Computed values

Crystal & Symmetry & Case & Theory & Remark & Result \\
\hline
hexagonal Ti2 Zr1 & P6̄m2, #187 & (112̄0) slab, 4.7 Å film & DFT (r2SCAN) & - & mean density of states in a window of roughly ±0.2 eV centred on EF 1.347 states/eV per atom \\
tetragonal Co1 Cu3 & P4/mmm, #123 & - & RPBE & - & mean density of states in a window of roughly ±0.2 eV centred on EF 0.709 states/eV per atom; Fermi velocity averaged over the Fermi surface 3.777 10⁵ m/s; degree of spin polarisation around EF -56.94 %; largest atomic spin magnetic moment 1.639 μB \\
orthorhombic Nb1 W4 & Fmmm, #69 & (010) slab, 6.7 Å film & DFT (PBEsol) & - & mean density of states in a window of roughly ±0.2 eV centred on EF 0.885 states/eV per atom \\
orthorhombic Pd1 Pt1 Si2 & Pmn2₁, #31 & - & DFT-LDA & - & mean density of states in a window of roughly ±0.2 eV centred on EF 0.227 states/eV per atom \\
orthorhombic Cu2 Mn1 Sn1 & Cmcm, #63 & (001) slab, 4.3 Å film & DFT (PBEsol) & - & mean density of states in a window of roughly ±0.2 eV centred on EF 0.573 states/eV per atom; largest atomic spin magnetic moment 3.740 μB \\
trigonal iron(II) iodide (FeI₂) & P3̄m1, #164 & 2D form, 3 layers & LDA (VWN) & not the ground state & mean density of states in a window of roughly ±0.2 eV centred on EF 1.268 states/eV per atom; degree of spin polarisation around EF -97.55 %; largest atomic spin magnetic moment 3.394 μB \\
trigonal C3 Ge1 Si3 Sn1 & P3m1, #156 & - & DFT-LDA & - & mean density of states in a window of roughly ±0.2 eV centred on EF 0.138 states/eV per atom; Voigt–Reuss–Hill shear modulus 68.01 GPa; E_VRH 176.4 GPa; elastic stiffness c11 229.6 GPa; elastic stiffness c12 87.84 GPa; elastic stiffness c13 89.42 GPa \\
trigonal zirconium ditelluride (ZrTe₂) & P3̄m1, #164 & 2D form, 3 layers & r2SCAN+D3(BJ)+SOC & - & mean density of states in a window of roughly ±0.2 eV centred on EF 0.282 states/eV per atom \\